First-principles data

With DFT (LDA), we obtain for SnTi₂PbO₆ (space group Amm2, no. 38) (biaxially strained by +2.4% in the (001) plane) (remark: doubtful: it relaxed to a cell whose proportions differ from the given one's by over 8%) a strain energy of 7.040 meV atom⁻¹ and an avg. in-plane stress (+ = tension) of 4.316 GPa.
Calculations on NaKCs₂OI₂ (space group Immm, no. 71) (biaxially strained by +1.2% in the (001) plane) with DFT (r2SCAN) yield a strain energy of 1.378 meV atom⁻¹ and an avg. in-plane stress (+ = tension) of 0.469 GPa.
With PET-OMAD-S (machine-learned potential), we obtain for Mo3AlGa2Sb3 (space group Fmm2) (-2.4% biaxial strain in the (100) plane, other dimensions held) a strain energy of 25.45 meV atom⁻¹ and an avg. in-plane stress (+ = tension) of -10.89 GPa.
With DFT (PBEsol), we obtain for InBPSb (space group R3m, no. 160) ([0001] axis strained uniaxially by -1%) a strain energy of 1.238 meV atom⁻¹ and a uniaxial stress (tension positive) of -1.725 GPa.
Calculations on Pt (biaxially strained by +1.5% in the (111) plane) with MEAM (force field) yield a strain energy of 6.722 meV atom⁻¹ and an avg. in-plane stress (+ = tension) of 4.615 GPa.
With PBEsol+D3(BJ), we obtain for 2H-ZnSe (-4.5% biaxial strain in (10-10), no Poisson relaxation) a strain energy of 48.97 meV atom⁻¹ and an avg. in-plane stress (+ = tension) of -8.808 GPa.
With DFT (r2SCAN), we obtain for ordered In₀.₂₅Al₀.₇₅P₀.₅As₀.₅ (space group P-4m2, no. 115) (uniaxial [110] strain of +2%, laterally clamped) a strain energy of 3.317 meV atom⁻¹ and a uniaxial stress (tension positive) of 2.333 GPa.
With r2SCAN+SOC, we obtain for Bi₂SrO₆ (space group P-31m, no. 162) (+4.5% biaxial strain in (10-10), no Poisson relaxation) a strain energy of 32.34 meV atom⁻¹ and an avg. in-plane stress (+ = tension) of 6.468 GPa.
Calculations on InAgAt₄ (space group I-4, no. 82) (biaxially strained by +1.6% in the (001) plane) with DFT (PBEsol) yield a strain energy of 0.526 meV atom⁻¹ and an avg. in-plane stress (+ = tension) of 0.118 GPa.
Calculations on AlBN₂ (space group R3m, no. 160) ([0001] axis strained uniaxially by -1.5%) with DFT (PBEsol) yield a strain energy of 3.855 meV atom⁻¹ and a uniaxial stress (tension positive) of -9.992 GPa.
With r2SCAN+SOC, we obtain for Ti₂Lu₂O₇ (space group C2/m, no. 12) ([001] axis strained uniaxially by +3%) a strain energy of 5.115 meV atom⁻¹ and a uniaxial stress (tension positive) of 3.940 GPa.
Calculations on downeyite (SeO₂) (under +2.25% shear between [110] and [001]) with SevenNet-0+D3(BJ) (machine-learned potential) yield a strain energy of -0.528 meV atom⁻¹ and a shear component of the stress tensor of 0.076 GPa.
Calculations on Ni₂SiO₄ spinel (biaxially strained by +3% in the (111) plane) with rigid-ion Morse (force field) yield a strain energy of 19.41 meV atom⁻¹ and an avg. in-plane stress (+ = tension) of 10.36 GPa.
Calculations on ordered Si₀.₅Ge₀.₅ (space group R-3m, no. 166) (+3% biaxial strain in (11-20), no Poisson relaxation) with PET-OMat-S (machine-learned potential) yield a strain energy of 20.73 meV atom⁻¹ and an avg. in-plane stress (+ = tension) of 4.714 GPa.
Calculations on 3R-AlCuO₂ ([0001] axis strained uniaxially by -1%) with rigid-ion Morse (force field) yield a strain energy of 2.440 meV atom⁻¹ and a uniaxial stress (tension positive) of -8.028 GPa.
With PET-OMat-S (machine-learned potential), we obtain for rocksalt ZnO ([001] axis strained uniaxially by +1%) a strain energy of 0.267 meV atom⁻¹ and a uniaxial stress (tension positive) of 0.875 GPa.